| Crystal | Space group | Functional | Volume [Å³/atom] |
|---|---|---|---|
| tetragonal Ca2Rh | #140 | BEEF-vdW | 26.6 |